Calculated properties

C3 Hf4 N4 Ti3 (#160), Mn_{Ti} center (site 2 of 3), x_Mn = 11.1% | PBEsol+DMFT | highest long-lived on-site d-electron moment in the paramagnetic (PM) phase 4.329 μB | largest instantaneous d-shell magnetic moment 4.398 μB
Cd1 Cl6 Cr1 Tl1(11-20) surface (#149), 13.0 Å slab | HSE06 hybrid DFT | calculated energy gap 3.06 eV
Bi1 Cu2 La3 O8 (#99) | DFT (PBEsol) (remark: doubtful: the average over energy may be far from the value at the Fermi level itself, and can even change the other way) | electronic DOS in a window of about ±0.4 eV centered on the Fermi energy 0.289 states/eV per atom
Al1 Ni1 Rh1 Y2(100) surface (#44), 4.1 Å slab | HSE06 hybrid DFT | workfunction 3.24 eV
ilmenite magnesium titanate, Hf_{Mg} center, 1 of 8 replaced | DFT-LDA (remark: doubtful: it includes the strain energy of another functional's geometry) | substitution energy E_sub 0.11 eV
S1 Se1 Zr1(010) surface (#62), 7.7 Å slab | PET-MAD-S 1.6 (machine-learned potential) | surface energy γ 0.81 J/m²
Sc7 Y3(010) surface (#12), 7.0 Å slab | HSE06 hybrid DFT | electronic DOS in a window of about ±0.2 eV centered on the Fermi energy 1.427 states/eV per atom
NiAs-type titanium monoselenide (#194), Pt_{Ti} center, 1 of 18 replaced | DFT (PBEsol) | substitution energy E_sub 3.04 eV
4H-NbSe2 (P-6m2), Zn substituting for Nb (site 1 of 3), 6.25% Zn | r2SCAN+D3(BJ) (remark: doubtful: the cells may differ in a second way, such as a distortion that only some of them made, so their differences needn't come from the stated change) | electronic DOS in a window of about ±0.4 eV centered on the Fermi energy 0.621 states/eV per atom
Cu5 Pt3 (#166), neutral Pt_{Cu} center (site 2 of 3), supercell size: 32 atoms, chemical potential limit: Cu-rich | HSE06 hybrid DFT (remark: doubtful: it includes the strain energy of another functional's geometry) | ΔEf 0.09 eV
Bi1 Ga1 In6 (#123), Sn_{In} center (next to 4 Ga and 8 In), 1 of 24 replaced | DFT (PBEsol) | electronic DOS in a window of about ±0.4 eV centered on the Fermi energy 0.466 states/eV per atom
In4 O9 Y2 (#8) | r2SCAN+rVV10 (remark: doubtful: it includes the strain energy of another functional's geometry) | enthalpy of formation -2.56 eV/atom